Calculations on a neutral N monovacancy (VN) (next to 1 Nb, 1 Ta and 4 Ti) in TiTaNb2N4 in P4mm (32-atom cell) with DFT-r2SCAN yield a density of states N(E) averaged over approximately EF ± 0.4 eV of 0.448 states/eV per atom. Calculations on Ti6CuSe2 in P-62m with SG4 yield a density of states N(E) averaged over approximately EF ± 0.4 eV of 0.769 states/eV per atom. With DFT-r2SCAN, we obtain for Sn4AsTe7 in P-3m1 a density of states N(E) averaged over approximately EF ± 0.4 eV of 0.419 states/eV per atom. Calculations on V2Al in I4/mmm with DFT-PBEsol yield a density of states N(E) averaged over approximately EF ± 0.4 eV of 1.012 states/eV per atom. With DFT-r2SCAN, we obtain for B-site Al (AlB) in Nb5BSi3 in P6_3/mcm (1 in 4) a density of states N(E) averaged over approximately EF ± 0.4 eV of 0.432 states/eV per atom. Calculations on Ti2TaNi2Al5 in P4/mbm with AM05 yield a density of states N(E) averaged over approximately EF ± 0.4 eV of 0.634 states/eV per atom. With MS0, we obtain for neutral interstitial Ta (Ta_i) in VTaCSi in P-3m1 (32-atom cell) a density of states N(E) averaged over approximately EF ± 0.4 eV of 0.432 states/eV per atom. With r²SCAN+SOC, we obtain for Ca3Al4Sn2 in P31m a density of states N(E) averaged over approximately EF ± 0.4 eV of 0.313 states/eV per atom. Calculations on Co5Pt2Ni in R3m with v2-sregTM yield a density of states N(E) averaged over approximately EF ± 0.4 eV of 1.042 states/eV per atom, a spin polarisation of the electronic states near the Fermi level of -63.86 % and a maximum site-projected spin moment of 1.919 Bohr magnetons. With DFT-HSE06, we obtain for neutral Mn on the Si site (MnSi) in YMn4Si2 in Cmmm (28-atom cell) a density of states N(E) averaged over approximately EF ± 0.4 eV of 0.394 states/eV per atom. With DFT-PBEsol, we obtain for a neutral Ru-on-Ti antisite in K2TiRuO6 in Fm-3m (40-atom cell) a density of states N(E) averaged over approximately EF ± 0.4 eV of 0.478 states/eV per atom. With DFT-r2SCAN, we obtain for O-site F (FO) in La5Si3O in P6_3/mcm (1 in 4) a density of states N(E) averaged over approximately EF ± 0.4 eV of 0.577 states/eV per atom.